First-principles data

crystal & symmetry & system & theory & remark & Hf-177 isotropic HFCC [MHz] & ¹⁷⁷Hf anisotropic hyperfine parameter b (A∥ = a + 2b) [MHz] \\
\hline
monoclinic HfO2 & P21/c & Sn on Hf's site next to Sr on Hf's site, charge -1, spin 1/2, about C1 symmetry, nucleus: Hf with 7 O at 1.98 to 2.33 Å, 2.19 Å from the atom with the most spin & DD-PBE0 on HSE06 geometries & this charge is never the stable one; the isotropic part lacks core polarization & -22.0 & -0.81 \\
HfZrO4 (HZO) & Pc & Sc–Y complex (Sc_Hf–Y_Zr), polar orthorhombic phase, Hf and Zr in alternate (001) planes, charge -1, spin 1/2, about C1 symmetry, nucleus: Hf with 7 O at 2.04 to 2.22 Å, 2.17 Å from the atom with the most spin & HSE & this charge is never the stable one; the isotropic part lacks core polarization & -19.3 & -0.68 \\